a free-standing (100) film of 6 cation layers cut from polar orthorhombic (Pca21) Hf0.5Zr0.5O2, polar axis c, Hf and Zr in alternate planes, with 4 H2O taken up on each face per 26 Å² cell
functional: HSE06 on r²SCAN+rVV10 geometries
remark: not checked against measurements; the bare film is only metastable; some molecules are loosely bound and turn easily; sensitive to the arrangement of H
change in ionisation energy from the bare film (from the bulk band edge, mean of both faces): -2.20 eV